## Ho5In3 (I4/mcm, #140)
r²SCAN results
ω_p: 2.36 eV
Fermi-surface rms average of v_F: 2.90 ×10⁵ m/s
ρ_0 × λ: 27.7 ×10⁻¹⁶ Ω m²
smallest principal plasma frequency: 1.80 eV
plasma frequency along the direction where it is highest: 3.21 eV
figure of merit ρλ along the optimal transport axis: 15.9 ×10⁻¹⁶ Ω m²

## CaIr2B2 (Fddd, #70)
r²SCAN results
ω_p: 2.44 eV
Fermi-surface rms average of v_F: 4.86 ×10⁵ m/s
ρ_0 × λ: 41.8 ×10⁻¹⁶ Ω m²
smallest principal plasma frequency: 1.96 eV
plasma frequency along the direction where it is highest: 3.01 eV
figure of merit ρλ along the optimal transport axis: 27.8 ×10⁻¹⁶ Ω m²

## Sc4Pd2AuGa (R-3m, #166)
r²SCAN results
ω_p: 4.69 eV
Fermi-surface rms average of v_F: 4.97 ×10⁵ m/s
ρ_0 × λ: 11.6 ×10⁻¹⁶ Ω m²
smallest principal plasma frequency: 4.30 eV
plasma frequency along the direction where it is highest: 4.87 eV
figure of merit ρλ along the optimal transport axis: 11.0 ×10⁻¹⁶ Ω m²

## Hf2CuN (Cmcm, #63)
r²SCAN results
ω_p: 3.52 eV
Fermi-surface rms average of v_F: 4.43 ×10⁵ m/s
ρ_0 × λ: 18.7 ×10⁻¹⁶ Ω m²
smallest principal plasma frequency: 2.57 eV
plasma frequency along the direction where it is highest: 4.27 eV
figure of merit ρλ along the optimal transport axis: 13.8 ×10⁻¹⁶ Ω m²

## MgPd7As2Te2 (I4/mmm, #139)
r²SCAN results
ω_p: 4.01 eV
Fermi-surface rms average of v_F: 5.14 ×10⁵ m/s
ρ_0 × λ: 17.2 ×10⁻¹⁶ Ω m²
smallest principal plasma frequency: 2.90 eV
plasma frequency along the direction where it is highest: 4.47 eV
figure of merit ρλ along the optimal transport axis: 14.5 ×10⁻¹⁶ Ω m²

## Ca2ZnSi3 (Fmmm, #69)
r²SCAN results
ω_p: 3.62 eV
Fermi-surface rms average of v_F: 5.68 ×10⁵ m/s
ρ_0 × λ: 22.5 ×10⁻¹⁶ Ω m²
smallest principal plasma frequency: 2.35 eV
plasma frequency along the direction where it is highest: 4.31 eV
figure of merit ρλ along the optimal transport axis: 16.9 ×10⁻¹⁶ Ω m²

## rutile tantalum dioxide
r²SCAN results
ω_p: 5.03 eV
Fermi-surface rms average of v_F: 5.50 ×10⁵ m/s
ρ_0 × λ: 12.2 ×10⁻¹⁶ Ω m²
smallest principal plasma frequency: 2.98 eV
plasma frequency along the direction where it is highest: 7.62 eV
figure of merit ρλ along the optimal transport axis: 6.34 ×10⁻¹⁶ Ω m²

## ScRh2 (Fd-3m, #227)
r²SCAN results
ω_p: 3.54 eV
Fermi-surface rms average of v_F: 3.73 ×10⁵ m/s
ρ_0 × λ: 15.8 ×10⁻¹⁶ Ω m²